Simulation summary

bare (110) face of GaAs, surface Ga atom (bonded to 3 As, and to Cl and Hf of the adsorbate; 0.6 Å below the adsorbate-free surface's top heavy atom) beside intact adsorbed HfCl4, coverage 0.74 per nm² | r²SCAN+rVV10 | distance from Ga to its nearest bonded As neighbour 2.37 Å | longest Ga–As bond length 2.44 Å | interatomic distance of the Ga-Cl bond (substrate to adsorbate) 2.46 Å | interatomic distance of the Ga-Hf bond (substrate to adsorbate) 3.21 Å
aqueous conversion of [SiO(C2H2O3)(OH)2]²⁻ (tetrahedral, singlet, ligand bound by 1 alcohol O) to [Si(C2H2O3)(OH)4]²⁻ (trigonal bipyramidal, singlet, ligand bound by 1 alcohol O), balanced by liquid water; ligand, in any protonation state: glycolate | ωB97M-V/SMD//B3LYP-D4 with 12 explicit outer waters and a learned potential's vibrations (remark: not checked against measurements; unsure by about 10 kJ/mol) | standard Gibbs energy change (ΔG°, 25 °C) 30.0 kJ/mol
bare Mo(110) versus amorphous Si3N4 with 4.3 NH2 and 4.3 NH per nm², initial uptake of MoCl5 after the inhibitor 3-hexyne (100 Pa; a layer with a one-molecule gap in each cell wherever it stays), precursor at 10 Pa | transition-state theory on r²SCAN+rVV10 (no better than guessing on published processes) (remark: this method missed its lab check on sticking probabilities; first steps on ideal surfaces, not a film's selectivity; one patch of a glass that a learned potential made; the slab has a lower form; this approach missed its lab check on selectivity; uptake on Mo(110) may be too high; uptake on Si3N4 may be too high) | orders of magnitude by which uptake on Mo(110) is faster than on Si3N4 at 250 °C 0.0 | orders of magnitude by which uptake on Mo(110) is faster than on Si3N4 at 400 °C 0.1 | orders of magnitude by which uptake on Mo(110) is faster than on Si3N4 at 550 °C 0.5
the reaction cyclo[CCCCH(O)CHCH]* → CCHCHCH(O)CC* on Mo(321) | RPBE//rev-vdW-DF2 (remark: not checked against measurements) | Δ_rE for separately adsorbed species -0.49 eV
Zn/Ti co-substituted wurtzite AlN with cation-site fractions of 8.33% Zn and 8.33% Ti, (0001) film at -2% biaxial strain, one quasi-random Al40Zn4Ti4N48 cell | r²SCAN+rVV10 (remark: not checked against measurements) | a lattice parameter 3.075 Å | cell parameter c 5.055 Å
SiCl2 on clean Si(100)-p(2×2) with buckled dimers, coverage 0.85 per nm², reacted: split into SiCl (on Si) and Cl (on Si), 1 Si-Cl bond opened | rev-vdW-DF2//r²SCAN+rVV10 (remark: the same calculation in r2SCAN+rVV10 missed its lab check; other products may be lower) | ΔE_ads, reactive, from the gas phase (exothermic < 0) -2.67 eV
adlayer of HfCp on Si-terminated HfSi(210) (axes b < c < a), 1.07 nm² cell | RPBE//rev-vdW-DF2 (remark: not checked against measurements; a forced packing, past saturation) | adlayer formation energy per adsorbate at 5.6/nm², with bulk Hf, gaseous CH4 and gaseous H2 as reference states 7.25 eV
reaction SiClCH2CHCH2(a) → SiCH2CHCH2(a) + Cl(a) on δ-Ni2Si(100), Ni termination, b < a < c axis convention | r²SCAN+rVV10//rev-vdW-DF2 (remark: not checked against measurements) | Δ_rE for separately adsorbed species -0.29 eV
hafnium disilicide in Cmcm, Si antisite on the Hf site (Si_Hf) | PBEsol + dilute-defect thermodynamics (remark: not checked against measurements) | apparent activation energy of defect formation at 300 °C in the perfectly stoichiometric compound 1.68 eV | E_f^eff (300 °C, 0.2 at.% excess Hf) 4.16 eV | E_f^eff (300 °C, 0.2 at.% excess Si) 0.44 eV
H_i in the Mo(110)/a-SiO2/Mo(110) stack with 1.8 excess O per nm², 1.0 Å from the electrode's outer plane at interface 1, 8.9×10¹³ per cm² | DFT (r2SCAN) (remark: one site in one model; not checked against measurements) | ΔE_f at the gate-electrode Fermi level, H2 molecules as reference -0.72 eV
Si(NH2)(OH)2-NH2 in water, before any attack on the bond shown by the dash | B3LYP-D4/C-PCM | Si–N distance to the leaving group 1.702 Å
rock-salt MgO supercell with 2 of its 16 Mg atoms replaced by Ba, one quasi-random cell, stress-free, space group Fmm2, pseudocubic axes a ≤ b ≤ c | DFT (PBEsol) (remark: the same calculation in PBEsol on the r2SCAN+rVV10 structure missed its lab check; the rock-salt cell is partly reconstructed) | electronic dielectric constant along a 3.55 | high-frequency relative permittivity ε_∞ in the b direction 3.62 | ε_∞ along c 3.62